DFT results

rev-vdW-DF2 predicts that SiH(ads) on O-precovered Ru(0001) with an O areal density of 11.8 × 10^14 cm⁻² (periodic surface cell of 1.02 square nanometres) has a minimum bond length from adsorbed-species silicon to surface ruthenium of 2.34 Å and a d(Si–H) in the adsorbate of 1.49 Å.
rev-vdW-DF2 gives cyclo[C(CH2CH3)(SiI)CHCHCHCH] on Ru/Si-terminated RuSi(110) in the CsCl structure type a minimum bond length from adsorbed-species silicon to surface ruthenium of 2.44 Å, a shortest adsorbate-surface Si-Si bond length of 2.58 Å, a minimum bond length from adsorbed-species carbon to surface ruthenium of 2.26 Å, a length of the longest C-C bond within the adsorbed species of 1.57 Å, a d(C–Si) in the adsorbate of 2.01 Å and a d(Si–I) in the adsorbate of 2.54 Å.
vdW-DF2 gives adsorbed SiH2 on clean RuAl(110) (1.00 intact molecules per nm²) (remark: at best metastable, as a reacted form is lower in r2SCAN+rVV10) a min. d(Si–Ru), adsorbate Si to surface Ru of 2.46 Å.